Calculated properties

We ran PBE+D3(BJ) on a neutral Bi_Te center (next to 3 Bi) in Bi2MnTe4 (space group R-3m) (28 atoms per supercell) and found that its mean outward displacement of first-shell atoms from the defect site is -0.090 Å and its maximum change in position of a host atom is 0.095 Å.

We ran PBE+D3(BJ) on a neutral Ga_S center in Ga4TeSe2S (space group P3m1) (32 atoms per supercell) and found that its mean outward displacement of first-shell atoms from the defect site is 0.050 Å and its maximum change in position of a host atom is 0.140 Å.

We ran PBEsol on a neutral Sn_Ir center (site 2 of 2) in SnIr3O8 (space group P2/m) (24 atoms per supercell) and found that its mean outward displacement of first-shell atoms from the defect site is 0.070 Å and its maximum change in position of a host atom is 0.095 Å.

When a neutral As_P center in ordered AlAs0.5P0.5 (space group P-4m2) (32 atoms per supercell) is calculated with PBE, the mean outward displacement of first-shell atoms from the defect site is 0.066 Å and the maximum change in position of a host atom is 0.066 Å.

We ran PBE on a neutral V_C center (site 3 of 4) in Ta3Ti3C4Si2 (space group P3m1) (48 atoms per supercell) and found that its mean outward displacement of first-shell atoms from the defect site is 0.047 Å and its maximum change in position of a host atom is 0.048 Å.

We ran r2SCAN on a neutral V_O center (site 4 of 4) in SnHfGe2O8 (space group Cmm2) (24 atoms per supercell) and found that its mean outward displacement of first-shell atoms from the defect site is -0.049 Å and its maximum change in position of a host atom is 0.424 Å.

We ran PBEsol on a neutral Si vacancy (site 1 of 3) in Ge7Si3 (space group R3m) (30-atom cell) and found that its mean outward displacement of first-shell atoms from the defect site is -0.385 Å and its maximum change in position of a host atom is 0.676 Å.

When a neutral Si vacancy (next to 4 Si) in GeSi3 (space group P3m1) (72-atom cell) is calculated with r2SCAN, the mean outward displacement of first-shell atoms from the defect site is -0.598 Å and the maximum change in position of a host atom is 2.281 Å.

We ran PBE on a neutral V_Ca center in scheelite-type WCaO4 (24 atoms per supercell) and found that its mean outward displacement of first-shell atoms from the defect site is 0.120 Å and its maximum change in position of a host atom is 0.223 Å.

We ran PBE on a neutral In vacancy (3-fold site) in In2CTe (space group R3m) (28-atom cell) and found that its mean outward displacement of first-shell atoms from the defect site is 0.543 Å and its maximum change in position of a host atom is 0.543 Å.

When a neutral V_Se center in ordered ZnS0.5Se0.5 (space group C222) (32-atom supercell under +0.75% (110) biaxial strain ({100} of the parent cubic lattice)) is calculated with PBE, the mean outward displacement of first-shell atoms from the defect site is -0.122 Å and the maximum change in position of a host atom is 0.702 Å.

We ran PBEsol on a neutral Ga_In center (site 2 of 2) in AlGaIn2N4 (space group P3m1) (32 atoms per supercell) and found that its mean outward displacement of first-shell atoms from the defect site is -0.145 Å and its maximum change in position of a host atom is 0.165 Å.

We ran PBE on a neutral V_Os center in filled skutterudite Os4EuSb12 (34 atoms per supercell) and found that its mean outward displacement of first-shell atoms from the defect site is -0.017 Å and its maximum change in position of a host atom is 0.042 Å.

We ran PBE+D3(BJ) on a neutral Se-on-S antisite (site 2 of 5) in Hf3ZrS5Se3 (space group Cm) (24-atom cell) and found that its mean outward displacement of first-shell atoms from the defect site is 0.024 Å and its maximum change in position of a host atom is 0.027 Å.

When a neutral Al_Mo center (site 1 of 2) in Al2Fe3Mo3C2 (space group P-4m2) (30 atoms per supercell) is calculated with PBE, the mean outward displacement of first-shell atoms from the defect site is -0.051 Å and the maximum change in position of a host atom is 0.091 Å.

When a neutral V_Si center (site 5 of 5) in ordered Ge0.5Si2.5N4 (space group Pm) (28 atoms per supercell) is calculated with PBEsol, the mean outward displacement of first-shell atoms from the defect site is 0.119 Å and the maximum change in position of a host atom is 0.228 Å.